compound; space group; system; theory; remark; result
orthorhombic CaSnPb3S5; Imm2; -; r2SCAN meta-GGA; -; electron effective mass m* 0.28 m₀
monoclinic Sn2S3Se; C2/m; -; HSE06+D3(BJ); -; volume 22.8 A^3/atom
cubic RhLiCu4; F-43m; -; PET-MAD-S 1.6 (machine-learned potential); -; "shear modulus (VRH average) 61.85 GPa; Hill-averaged Young's modulus 160.0 GPa; C11 194.3 GPa; C12 96.60 GPa; C44 72.43 GPa; Poisson's ratio from the Hill-averaged bulk and shear moduli 0.293"
tetragonal HfNb3; P4/mmm; -; HSE06 hybrid DFT; without LO-TO splitting; top zone-centre optical mode 183 cm⁻¹
cubic Ti2NiAg; Fm-3m; -; PET-OMat-S (machine-learned potential); -; "C11 122.5 GPa; C12 126.3 GPa; C44 30.29 GPa"
orthorhombic W4Mo; Fmmm; +0.8% uniaxial strain along [010]; PET-OMAD-S (machine-learned potential); -; min. optical phonon freq. at Γ (imag. as negative) 73.05 cm⁻¹
tetragonal Ni2AuIn; P4/mmm; -; SCAN; -; formation energy per atom -0.13 eV per atom
wolframite indium orthoniobate; -; +1.5% shear strain between [100] and [010]; CAM-B3LYP; -; min. optical phonon freq. at Γ (imag. as negative) 121.7 cm⁻¹
tetragonal Rb2SeO2F4; I4/mmm; -; r2SCAN meta-GGA; -; formation energy per atom -1.99 eV per atom
cubic ReMn2Ga; Fm-3m; -; MACE-MPA-0 (machine-learned potential); -; volume 13.1 A^3/atom
tetragonal RbCsZnO2; I4mm; -; BLYP; -; volume 27.9 A^3/atom
CaCu2Zn3; P6/mmm; -; PBEsol+D3(BJ); -; D(E) averaged from about 0.2 eV below to about 0.2 eV above EF 0.424 states/eV per atom
orthorhombic In3GaP3As; Amm2; +1% biaxial strain in the (001) plane; GW (G0W0@r2SCAN); -; theoretical Eg^dir 1.163 eV
YMn2Si2; Fmmm; -; DFT (PBEsol); -; volume 15.1 A^3/atom
tetragonal Ta3W2Ti; P4/mmm; -; EAM (force field); -; "C44 108.2 GPa; Poisson's ratio from the Hill-averaged bulk and shear moduli 0.318; longitudinal sound speed in the polycrystalline material 4.471 km/s; isotropic aggregate VS 2.312 km/s; Debye temperature from elastic wave velocities 299.1 K"
tetragonal SrZn2Al2; I4/mmm; -; DFT (PBEsol); -; "min. optical phonon freq. at Γ (imag. as negative) 117.2 cm⁻¹; basal-plane ρe-ph at 300 K 9.332 micro-ohm cm; phonon-induced electrical resistivity in the c direction at 300 K 11.84 micro-ohm cm; total EPC strength λ 0.322; electron mean free path (EMFP) at 300 K 12.81 nm"